interstitial F in amorphous In-Zn oxide (In:Zn = 2:1), charge -1, as a fluoride ion, with F bonded to In at 2.13 Å, Zn at 2.25 Å, Zn at 2.30 Å by r2SCAN (remark: a learned potential made the glass) → highest harmonic wavenumber of the defect's atoms, with the host held 395 cm-1, Bader charge of that F -0.82 e
formation of Ga(CH2)(CH3)2 and CH4 from Ga(CH3)3 and CH3 via gas-phase abstraction by CCSD(T)//ωB97X-D3(BJ) (remark: the same calculation in ωB97M-V missed its lab check on activation energies; its basis overbinds saddles with such heavy atoms, so the barrier is probably too low) → activation enthalpy at 298 K (from separated reactants, doublet path) 48.5 kJ/mol
hydroxylated wurtzite ZnO(0001) surface with a bridging OH density of 5.6 nm⁻², reaction O-ZnEt* → O-ZnH* + CH2=CH2 (β-hydride elimination; following O-H* + ZnEt2 → O-ZnEt* + C2H6; the grafted Zn is bonded to one O and one OH of the surface), 1.08 nm² surface cell by RPBE//r2SCAN+rVV10 (remark: not checked against measurements; the polar slab has an unscreened field) → activation barrier 1.77 eV, reverse barrier (from the adsorbed products) 0.72 eV
porous organosilicate glass (SiCOH) with a CH3:Si ratio of 2:3 (Si27C18O45H54 model), reaction Si-O + H2 → Si-H + H-O of one molecule with one Si-O bond, at one 1.64 Å bond picked for a low transition state and for a low product, with the attacked Si bonded to 3 O and 1 C, and the leaving O to 2 Si at an angle of 128° to the bond, in the product by r2SCAN+rVV10 (remark: the glass is a bond-switching model) → distance from the attacked Si to the leaving O 3.16 Å, distance from the attacked Si to the molecule's attacking H 1.48 Å, distance from the molecule's attacking H to the transferred H 3.00 Å, distance from the leaving O to the transferred H 0.97 Å
dissociative electron attachment to gas-phase CoH(CO)4 producing CoH(CO)3⁻ and CO by PBE0-D3(BJ)//ωB97X-D3(BJ) (remark: not checked against measurements; the double hybrid and the other functionals disagree) → thermochemical threshold energy at 0 K -0.22 eV
Si(100)-(2×1), with one H on each dimer atom, reaction Si-H* + B2H6 → Si-B2H5* + H2 (ligand exchange on a hydrogen-ended surface), 1.18 nm² cell by rev-vdW-DF2//r2SCAN+rVV10 (remark: not checked against measurements; other bonds change too) → activation barrier (from the adsorbed state) 1.32 eV, transition-state energy (relative to the separated reactants) 1.12 eV, reverse barrier (from the adsorbed products) 1.22 eV, overall barrier (largest rise from any state to a later one, desorption included) 1.32 eV
the gas-phase dissociative electron attachment e⁻ + MoH(CO)2 → Mo(CO)2 + H⁻ by CCSD(T)//ωB97X-D3(BJ) (remark: not checked against measurements; some of this molecule's thresholds have a large triples correction; a ground state's spin is unsure) → thermochemical threshold energy at 0 K 2.10 eV
rutile SnO2 (space group P42/mnm), N on O's site, charge +3, spin 1, about C1 symmetry, nucleus: O with 3 Sn at 2.06 to 2.15 Å, 2.7 Å from the atom with the most spin by HSE06 (remark: this charge is never the stable one) → isotropic ¹⁷O hyperfine coupling a -8.78 MHz, axial ¹⁷O hyperfine coupling b (A∥ = a + 2b) -4.41 MHz, quadrupole coupling eQVzz/h of ¹⁷O 6.78 MHz, field-gradient asymmetry η 0.28, net spin on the atom (in its Voronoi cell) 0.051 electrons, net s spin on the atom (in its PAW sphere) 0.002 electrons
HfO2 (polar orthorhombic Pca2₁) doped with Sm on 12.5% of the cation sublattice and charge-balanced by vacancies on 3.12% of O sites, zero stress, one Hf28Sm4O62 SQS supercell, best unconstrained minimum-energy path found for switching 32 f.u. by HSE06 on r2SCAN+rVV10 geometries (remark: not checked against measurements) → switching barrier 44.9 meV per formula unit
SiGe (F-43m) with C on 3.7% of the Si sites (8.7×10²⁰ cm⁻³), ordered alloy, periodic array of neutral dopants, at the undoped r2SCAN lattice, no spin-orbit coupling by HSE06 on r2SCAN geometries (remark: not checked against measurements) → band velocity relative to the undoped band's (corrected for the array's band folding, conduction band, at the level that one electron per dopant would reach) 0.93, spectral weight kept by the unfolded band (conduction band, at the level that one electron per dopant would reach) 92 %, share of the band on C (conduction band, at the level that one electron per dopant would reach) 3.8 %, share of the band on the replaced atom before doping (conduction band, at the level that one electron per dopant would reach) 1.7 %
gaseous Ru(allyl)⁻, anion of: (allyl)ruthenium by ωB97M-V//ωB97X-D3(BJ) (remark: a ground state's spin is unsure; spin-contaminated; lacks the spin-orbit correction) → ground-state spin multiplicity 1
the reaction Al(CH2CHCH2)(N(CH3)2)* → Al(N(CH3)2)* + CH2CHCH2* on Al/Ir-terminated IrAl(110) by RPBE//rev-vdW-DF2 (remark: this method puts whole depositions too far uphill) → reaction energy (each species adsorbed separately) -0.71 eV
zirconium mononitride (ZrN) (space group Fm-3m), randomly distributed substitutional C on N sites, N-site fraction 12%, overall site fraction 5.8/100 by r2SCAN on PBEsol geometries → density of states at the Fermi level 0.33 states/(eV atom)
dissociation of adsorbed CH3CHOH into adsorbed CH3CHO and H on Rh(111) by harmonic transition-state theory on optB88-vdW//rev-vdW-DF2 (remark: the same calculation in rev-vdW-DF2 missed its lab check on barriers) → log10 of the forward rate constant in s⁻¹ (200 °C) 7.2, log10 of the forward rate constant in s⁻¹ (300 °C) 8.2, log10 of the forward rate constant in s⁻¹ (400 °C) 9.0, log10 of the backward rate constant in s⁻¹ (300 °C, per site at unit coverages) 5.4
the reactant complex of the gas-phase reaction C6H5NH2 + Si(OH)(OSiH3)3 → H2O + Si(OSiH3)3(NHC6H5), singlet; second reactant: a molecular model of a lone silanol; surface modeled: silica by ωB97X-D3(BJ) → H-N distance (bond that the reaction breaks) 1.01 Å, H-N Mayer bond order (bond that the reaction breaks) 0.95, Si-O distance (bond that the reaction breaks) 1.64 Å, Si-O Mayer bond order (bond that the reaction breaks) 1.28, H-O distance (bond that the reaction forms) 2.23 Å, H-O Mayer bond order (bond that the reaction forms) 0.00
monoclinic P21/c HfO2 with 3.12% cation-site Ba doping and 1.56% of O sites vacant for charge compensation, lattice-matched to the polar phase's (111) plane under +3% biaxial strain, own minimum-energy orientation, cation disorder from a single Hf31BaO63 SQS by PBEsol (remark: not checked against measurements) → mean static permittivity (at fixed strain) 19.7, static permittivity normal to the film (at fixed strain, with its long axis at about 55° to the film's normal, its twofold axis at about 55° to the film's normal and the normal within its obtuse angle) 20.3, mean optical permittivity 5.06, lowest principal static permittivity (at fixed strain) 16.0, middle principal static permittivity (at fixed strain) 20.7, highest principal static permittivity (at fixed strain) 22.3
elementary step SiH3Cl* + * → SiH2Cl* + H* on Mo5Si3(110) with Si termination by optB88-vdW//rev-vdW-DF2 (remark: not checked against measurements) → reaction energy (each species adsorbed separately) -0.78 eV
one K atom on a free-standing 1H-MoS2 monolayer with a top-bottom S vacancy pair at the closest possible separation, at the highest point of the minimum-energy path through the sheet by r2SCAN+rVV10 → distance from the sheet's mid-plane 0.00 Å, Bader charge of K 0.57 e, Hirshfeld moment of K 0.02 μB, net spin moment 1 μB, shortest K-Mo distance 2.49 Å, shortest K-S distance 3.10 Å
gas-phase dissociative electron attachment e⁻ + Mo(NtBu)Me → MoMe⁻ + NtBu by r2SCAN-D4//ωB97X-D3(BJ) (remark: not checked against measurements) → thermochemical threshold energy at 0 K 3.69 eV
gas-phase reaction Zr(N(CH3)2)3Cp → ZrH(N(CH3)2)2Cp + CH3NCH2 by transition-state theory on PBE0-D3(BJ) with Lindemann falloff (remark: the same calculation in ωB97M-V missed its lab check on main-group rates) → log10 of the rate constant in s⁻¹ (300 °C, in 100 Pa of N2) -5.1
AlN(10-10) fully covered with Al–NH2 and N–H groups (one adsorbate per top-layer Al or N), band of the rock of CH3 bonded to N (the highest in wavenumber of 3 such; 3 modes per cell) at the reacting site after the step N-H* + Hf(NMe2)4 → N-Hf(NMe2)3* + HNMe2, cell area 0.9 nm² by rev-vdW-DF2 (remark: not checked against measurements; the product may have lower forms) → infrared intensity (per cell, field normal to the surface) 12 km/mol
GaN (space group P63mc) doped with 1.2×10²¹ cm⁻³ Cd (2.78% of the Ga sublattice), neutral dopants arranged periodically, fixed undoped r2SCAN cell, without spin-orbit interaction by LAK on r2SCAN geometries (remark: not checked against measurements; its carriers are neither clearly free nor bound; the valence band edge is ill-defined) → calculated mean energy of the minority-spin impurity band in the gap (above the valence band edge) 0.18 eV, calculated bottom of the minority-spin impurity band in the gap (above the valence band edge) 0.09 eV, calculated top of the minority-spin impurity band in the gap (above the valence band edge) 0.31 eV, filling of the minority-spin impurity band in the gap 17 %, share on Cd of the minority-spin impurity band in the gap 11 %, share on Cd's neighbors of the minority-spin impurity band in the gap 42 %
second transition state of H3PO4-aided water attack on the silicon nitride model cluster Si(NH2)2F-NH2 in aqueous solution (Si–N cleavage pathway), 3 further explicit waters, etchant at 1 mol/L, associative path; at this point: 2 H transfers by ωB97M-V/SMD//B3LYP-D4 → Si-N Wiberg bond order (bond to the leaving group) 0.65, intrinsic atomic orbital charge on the central Si 1.85 e, intrinsic atomic orbital charge on the leaving N -0.91 e
restructured amorphous SiO2 surface bearing OH groups following uptake of 4.1 HCl per nm², reaction HCl(g) → HCl(surface, split or whole), 1.45 nm² surface cell by r2SCAN+rVV10 (remark: not checked against measurements; a rebuilt layer, which a real surface needn't reach; one patch of a glass that a learned potential made) → mean reaction energy (from zero up to this coverage) -0.51 eV, mean reaction energy (from 2.8 per nm² up to this coverage) -0.41 eV